{"formula": "the reaction Co(acac)2(g) + 2 SiH4(g) → CoSi2(s) + 6/5 CH2CCCCH2(g) + 4 CO(g) + 43/5 H2(g)", "case": "acac: acetylacetonate", "xc": "optB88-vdW//rev-vdW-DF2", "remark": "this method missed its lab check, putting depositions too far uphill", "electronic reaction energy [eV]": 8.93, "reaction free energy with each gas at 1 bar (200 °C) [eV]": 0.34, "reaction free energy with each gas at 1 bar (300 °C) [eV]": -1.14, "reaction free energy with each gas at 1 bar (400 °C) [eV]": -2.64}
{"formula": "reaction MoH2Cp2(g) + 4 SiCl4(g) + 4 H2(g) → MoSi2(s) + 2 cyclo[CH(SiCl3)CHCHCHCH](g) + 10 HCl(g)", "xc": "r²SCAN+rVV10//rev-vdW-DF2", "remark": "this method missed its lab check, putting depositions too far uphill", "electronic reaction energy [eV]": 6.44, "reaction free energy with each gas at 1 bar (200 °C) [eV]": 3.96, "reaction free energy with each gas at 1 bar (300 °C) [eV]": 3.44, "reaction free energy with each gas at 1 bar (400 °C) [eV]": 2.93}
{"formula": "the reaction 4/5 Ti5Si3(s) + TiCl4(g) → 3/5 Ti5Si4(s) + 2 TiCl2(s)", "xc": "rev-vdW-DF2", "remark": "this method missed its lab check, putting depositions too far uphill", "electronic reaction energy [eV]": -1.48, "reaction free energy with each gas at 1 bar (200 °C) [eV]": -0.27, "reaction free energy with each gas at 1 bar (300 °C) [eV]": -0.03, "reaction free energy with each gas at 1 bar (400 °C) [eV]": 0.20}
{"formula": "reaction Rh(acac)(cod)(g) → Rh(s) + Hacac(g) + 4 C2H2(g) + 3/2 H2(g)", "case": "Hacac: acetylacetone (enol), acac: acetylacetonate, cod: 1,5-cyclooctadiene", "xc": "rev-vdW-DF2", "remark": "this method missed its lab check, putting depositions too far uphill", "electronic reaction energy [eV]": 9.77, "reaction free energy with each gas at 1 bar (200 °C) [eV]": 4.61, "reaction free energy with each gas at 1 bar (300 °C) [eV]": 3.70, "reaction free energy with each gas at 1 bar (400 °C) [eV]": 2.78}
{"formula": "the reaction 5 Mo((CH3)3CN)2(N(CH3)2)2(g) + 3 SiH3CH3(g) → Mo5Si3(s) + 10 CH3C(CH2)CH3(g) + 3 CH3NCH2(g) + 17 HCN(g) + 28 H2(g)", "xc": "rev-vdW-DF2", "remark": "this method missed its lab check, putting depositions too far uphill", "electronic reaction energy [eV]": 39.85, "reaction free energy with each gas at 1 bar (200 °C) [eV]": -0.79, "reaction free energy with each gas at 1 bar (300 °C) [eV]": -7.78, "reaction free energy with each gas at 1 bar (400 °C) [eV]": -14.83}
{"formula": "reaction 2 Ni(Me-amd)2(g) + SiH3CH3(g) → Ni2Si(s) + 4 CH3NC(CH3)NCH2(g) + 7/2 H2(g) + CH3(g)", "case": "Me-amd: N,N'-dimethylacetamidinate", "xc": "RPBE//rev-vdW-DF2", "remark": "this method missed its lab check, putting depositions too far uphill", "electronic reaction energy [eV]": 3.45, "reaction free energy with each gas at 1 bar (200 °C) [eV]": -1.01, "reaction free energy with each gas at 1 bar (300 °C) [eV]": -1.77, "reaction free energy with each gas at 1 bar (400 °C) [eV]": -2.54}
{"formula": "reaction 11 W(s) + W(C6H6)2(g) → 12 WC(s) + 6 H2(g)", "xc": "rev-vdW-DF2", "remark": "this method missed its lab check, putting depositions too far uphill", "electronic reaction energy [eV]": -8.59, "reaction free energy with each gas at 1 bar (200 °C) [eV]": -12.39, "reaction free energy with each gas at 1 bar (300 °C) [eV]": -12.88, "reaction free energy with each gas at 1 bar (400 °C) [eV]": -13.36}
{"formula": "reaction Cu(hfac)(vtms)(g) + 2 Al(CH3CH(CH2)CH3)3(g) → CuAl2(s) + vtms(g) + 19/8 CH3C(CH2)CH3(g) + 13/2 CH2CCH2(g) + 2 H2O(g) + 6 HF(g)", "case": "hfac: hexafluoroacetylacetonate, vtms: vinyltrimethylsilane, SiC5H12", "xc": "r²SCAN+rVV10//rev-vdW-DF2", "remark": "this method missed its lab check, putting depositions too far uphill", "electronic reaction energy [eV]": 14.03, "reaction free energy with each gas at 1 bar (200 °C) [eV]": 1.47, "reaction free energy with each gas at 1 bar (300 °C) [eV]": -0.89, "reaction free energy with each gas at 1 bar (400 °C) [eV]": -3.24}
{"formula": "reaction RuCp2(g) + 3 Al(C2H5)3(g) → RuAl(s) + 2 AlCp(g) + 6 C2H4(g) + 3 C2H6(g) + 3/2 H2(g)", "xc": "RPBE//rev-vdW-DF2", "remark": "this method missed its lab check, putting depositions too far uphill", "electronic reaction energy [eV]": 2.36, "reaction free energy with each gas at 1 bar (200 °C) [eV]": -3.57, "reaction free energy with each gas at 1 bar (300 °C) [eV]": -4.68, "reaction free energy with each gas at 1 bar (400 °C) [eV]": -5.76}
{"formula": "reaction 2 MoOCl4(g) + B2H6(g) → Mo(s) + MoO2Cl2(g) + 2 BCl3(g) + 3 H2(g)", "xc": "rev-vdW-DF2", "remark": "this method missed its lab check, putting depositions too far uphill", "electronic reaction energy [eV]": -1.70, "reaction free energy with each gas at 1 bar (200 °C) [eV]": -3.84, "reaction free energy with each gas at 1 bar (300 °C) [eV]": -4.20, "reaction free energy with each gas at 1 bar (400 °C) [eV]": -4.57}
{"formula": "reaction Ni(tmeda)Cl2(g) + CH3CH2OH(g) → Ni(s) + tmeda(g) + CH3CHO(g) + 2 HCl(g)", "case": "tmeda: tetramethylethylenediamine", "xc": "r²SCAN+rVV10//rev-vdW-DF2", "remark": "this method missed its lab check, putting depositions too far uphill", "electronic reaction energy [eV]": 2.44, "reaction free energy with each gas at 1 bar (200 °C) [eV]": 0.54, "reaction free energy with each gas at 1 bar (300 °C) [eV]": 0.22, "reaction free energy with each gas at 1 bar (400 °C) [eV]": -0.10}
{"formula": "the reaction W(C6H6)2(g) + 15 O3(g) → W(s) + C6H6(g) + 6 CO2(g) + 15 O2(g) + 3 H2O(g)", "xc": "RPBE//rev-vdW-DF2", "remark": "this method missed its lab check, putting depositions too far uphill", "electronic reaction energy [eV]": -55.38, "reaction free energy with each gas at 1 bar (200 °C) [eV]": -61.38, "reaction free energy with each gas at 1 bar (300 °C) [eV]": -62.70, "reaction free energy with each gas at 1 bar (400 °C) [eV]": -63.99}
{"formula": "overall reaction ZrCl4(g) + 8 SiH3Cl(g) = ZrSi2(s) + 6 SiCl2(g) + 12 H2(g)", "xc": "optB88-vdW//rev-vdW-DF2", "remark": "this method missed its lab check, putting depositions too far uphill", "electronic reaction energy [eV]": 8.44, "reaction free energy with each gas at 1 bar (200 °C) [eV]": 2.61, "reaction free energy with each gas at 1 bar (300 °C) [eV]": 1.53, "reaction free energy with each gas at 1 bar (400 °C) [eV]": 0.44}
{"formula": "reaction Ru(hfac)2(CO)2(g) + Si2H6(g) → Ru(s) + 2 SiH3OC(CF3)(CHC(CF3)(O))(g) + 2 CO(g)", "case": "hfac: hexafluoroacetylacetonate", "xc": "RPBE//rev-vdW-DF2", "remark": "this method missed its lab check, putting depositions too far uphill", "electronic reaction energy [eV]": 1.22, "reaction free energy with each gas at 1 bar (200 °C) [eV]": -0.63, "reaction free energy with each gas at 1 bar (300 °C) [eV]": -1.00, "reaction free energy with each gas at 1 bar (400 °C) [eV]": -1.36}
{"formula": "reaction Hf(CH3O)(MeCp)2(CH3)(g) + 2 SiH4(g) → HfSi2(s) + cyclo[C(CH2)CHCHCHCH](g) + 7/2 C2H2(g) + CO(g) + 15/2 H2(g)", "xc": "r²SCAN+rVV10//rev-vdW-DF2", "remark": "this method missed its lab check, putting depositions too far uphill", "electronic reaction energy [eV]": 14.18, "reaction free energy with each gas at 1 bar (200 °C) [eV]": 6.46, "reaction free energy with each gas at 1 bar (300 °C) [eV]": 5.11, "reaction free energy with each gas at 1 bar (400 °C) [eV]": 3.75}
{"formula": "the reaction Pt(MeCp)(CH3)3(g) + 41/4 O2(g) → Pt(s) + 9 CO2(g) + 11/2 H2(g) + 5/2 H2O(g)", "xc": "rev-vdW-DF2", "remark": "this method missed its lab check, putting depositions too far uphill", "electronic reaction energy [eV]": -41.65, "reaction free energy with each gas at 1 bar (200 °C) [eV]": -45.22, "reaction free energy with each gas at 1 bar (300 °C) [eV]": -45.82, "reaction free energy with each gas at 1 bar (400 °C) [eV]": -46.44}
{"formula": "the reaction Ir(C2H4)2Cp(g) + 11/4 O3(g) → Ir(s) + 3/4 CpH(g) + 2 C2H4(g) + 5/4 CO2(g) + 11/4 O2(g) + 1/4 H2O(g)", "xc": "r²SCAN+rVV10//rev-vdW-DF2", "remark": "this method missed its lab check, putting depositions too far uphill", "electronic reaction energy [eV]": -10.52, "reaction free energy with each gas at 1 bar (200 °C) [eV]": -12.95, "reaction free energy with each gas at 1 bar (300 °C) [eV]": -13.44, "reaction free energy with each gas at 1 bar (400 °C) [eV]": -13.92}
{"formula": "reaction Co(acac)2(g) + CH3CH(CH3)OH(g) → Co(s) + CH3C(CH3)O(g) + 4 C2H4(g) + 2 CO2(g)", "case": "acac: acetylacetonate", "xc": "rev-vdW-DF2", "remark": "this method missed its lab check, putting depositions too far uphill", "electronic reaction energy [eV]": 2.74, "reaction free energy with each gas at 1 bar (200 °C) [eV]": -1.46, "reaction free energy with each gas at 1 bar (300 °C) [eV]": -2.25, "reaction free energy with each gas at 1 bar (400 °C) [eV]": -3.03}
{"formula": "reaction Ni(EtCp)2(g) + Si2H6(g) → NiSi2(s) + EtCpH(g) + cyclo[C(CHCH3)CHCHCHCH](g) + 3 H2(g)", "case": "EtCpH: 1-ethylcyclopentadiene", "xc": "r²SCAN+rVV10//rev-vdW-DF2", "remark": "this method missed its lab check, putting depositions too far uphill", "electronic reaction energy [eV]": -0.81, "reaction free energy with each gas at 1 bar (200 °C) [eV]": -2.65, "reaction free energy with each gas at 1 bar (300 °C) [eV]": -2.99, "reaction free energy with each gas at 1 bar (400 °C) [eV]": -3.34}
{"formula": "the reaction Ti(N(CH3)2)3Cp(g) + N2H4(g) → TiN(s) + CpH(g) + HN(CH3)2(g) + 2 CH3NCH2(g) + 1/2 H2(g) + NH3(g)", "xc": "optB88-vdW//rev-vdW-DF2", "remark": "this method missed its lab check, putting depositions too far uphill", "electronic reaction energy [eV]": -0.07, "reaction free energy with each gas at 1 bar (200 °C) [eV]": -2.97, "reaction free energy with each gas at 1 bar (300 °C) [eV]": -3.50, "reaction free energy with each gas at 1 bar (400 °C) [eV]": -4.01}
{"formula": "reaction 1/2 [Cu(Me-amd)]2(g) + [Al(CH3)2Cl]2(g) → Cu(s) + Al(Me-amd)Cl2(g) + Al(CH3)3(g) + CH3(g)", "case": "Me-amd: N,N'-dimethylacetamidinate", "xc": "RPBE//rev-vdW-DF2", "remark": "this method missed its lab check, putting depositions too far uphill", "electronic reaction energy [eV]": 0.90, "reaction free energy with each gas at 1 bar (200 °C) [eV]": -0.51, "reaction free energy with each gas at 1 bar (300 °C) [eV]": -0.78, "reaction free energy with each gas at 1 bar (400 °C) [eV]": -1.04}
{"formula": "the reaction TiCpCl3(g) + 7/2 SiH2Cl2(g) → TiSi2(s) + 3/2 SiCl2(g) + 5/2 C2H2(g) + 7 HCl(g)", "xc": "r²SCAN+rVV10//rev-vdW-DF2", "remark": "this method missed its lab check, putting depositions too far uphill", "electronic reaction energy [eV]": 14.62, "reaction free energy with each gas at 1 bar (200 °C) [eV]": 9.79, "reaction free energy with each gas at 1 bar (300 °C) [eV]": 8.87, "reaction free energy with each gas at 1 bar (400 °C) [eV]": 7.95}
{"formula": "reaction Co(tmeda)Cl2(g) + 5/3 Al(N(CH3)2)3(g) → CoAl(s) + 2/3 AlCl3(g) + 5 CH3NCH2(g) + 3/2 C2H4(g) + 2 HCN(g) + 9/2 H2(g) + CH4(g)", "case": "tmeda: tetramethylethylenediamine", "xc": "RPBE//rev-vdW-DF2", "remark": "this method missed its lab check, putting depositions too far uphill", "electronic reaction energy [eV]": 6.17, "reaction free energy with each gas at 1 bar (200 °C) [eV]": -4.19, "reaction free energy with each gas at 1 bar (300 °C) [eV]": -5.98, "reaction free energy with each gas at 1 bar (400 °C) [eV]": -7.77}
{"formula": "reaction TaCp(CO)4(g) + 2 SiH3N(CH3)2(g) → TaSi2(s) + 2 CH3NCH2(g) + 5/2 C2H4(g) + 4 CO(g) + 3/2 H2(g)", "xc": "optB88-vdW//rev-vdW-DF2", "remark": "this method missed its lab check, putting depositions too far uphill", "electronic reaction energy [eV]": 5.37, "reaction free energy with each gas at 1 bar (200 °C) [eV]": 0.28, "reaction free energy with each gas at 1 bar (300 °C) [eV]": -0.71, "reaction free energy with each gas at 1 bar (400 °C) [eV]": -1.69}
{"formula": "reaction 6 HfN(s) + N2H4(g) → 2 Hf3N4(s) + 2 H2(g)", "xc": "RPBE//rev-vdW-DF2", "remark": "not checked against measurements", "electronic reaction energy [eV]": -1.13, "reaction free energy with each gas at 1 bar (200 °C) [eV]": -1.86, "reaction free energy with each gas at 1 bar (300 °C) [eV]": -1.92, "reaction free energy with each gas at 1 bar (400 °C) [eV]": -1.98}
{"formula": "reaction 2 Ni(CH2CHCH2)2(g) + 3 Al(CH3)3(g) → Ni2Al3(s) + 4 CH3CHCH2(g) + 13/4 C2H4(g) + 5/2 CH4(g)", "xc": "RPBE//rev-vdW-DF2", "remark": "this method missed its lab check, putting depositions too far uphill", "electronic reaction energy [eV]": -4.78, "reaction free energy with each gas at 1 bar (200 °C) [eV]": -7.15, "reaction free energy with each gas at 1 bar (300 °C) [eV]": -7.66, "reaction free energy with each gas at 1 bar (400 °C) [eV]": -8.15}
{"formula": "reaction 21/5 Ti5Si3(s) + SiH3CH3(g) → 17/5 Ti5Si4(s) + 3 TiH2(s) + TiC(s)", "xc": "rev-vdW-DF2", "remark": "not checked against measurements", "electronic reaction energy [eV]": -4.46, "reaction free energy with each gas at 1 bar (200 °C) [eV]": -3.33, "reaction free energy with each gas at 1 bar (300 °C) [eV]": -3.07, "reaction free energy with each gas at 1 bar (400 °C) [eV]": -2.80}
{"formula": "reaction 11/5 Ti5Si3(s) + SiH2I2(g) → 19/10 Ti5Si4(s) + TiH2(s) + 1/2 TiI4(g)", "xc": "optB88-vdW//rev-vdW-DF2", "remark": "this method missed its lab check, putting depositions too far uphill", "electronic reaction energy [eV]": -2.75, "reaction free energy with each gas at 1 bar (200 °C) [eV]": -2.13, "reaction free energy with each gas at 1 bar (300 °C) [eV]": -2.01, "reaction free energy with each gas at 1 bar (400 °C) [eV]": -1.89}
{"formula": "reaction 3/2 [Cu(iPr-amd)]2(g) + 4 Al(CH3)3(g) → Cu3Al(s) + 3 Al(iPr-amd)(CH3)2(g) + 3 C2H4(g) + 3 H2(g)", "case": "iPr-amd: N,N'-diisopropylacetamidinate", "xc": "optB88-vdW//rev-vdW-DF2", "remark": "this method missed its lab check, putting depositions too far uphill", "electronic reaction energy [eV]": -3.68, "reaction free energy with each gas at 1 bar (200 °C) [eV]": -5.69, "reaction free energy with each gas at 1 bar (300 °C) [eV]": -6.03, "reaction free energy with each gas at 1 bar (400 °C) [eV]": -6.36}